copper (Cu) (space group Fm3̄m), atomic iodine adsorbed on the (111) surface, I adsorbed in the fcc site at the terrace center, coordinated to 3 terrace Cu atoms, on unreconstructed stepped (557) with 12.4 Å terraces and close-packed, square-microfacet A steps, one I every 7.6 Å along the step direction | DFT-PBEsol (remark: converged only to about 0.04 eV) | work-function shift Δφ with respect to the clean surface -0.16 eV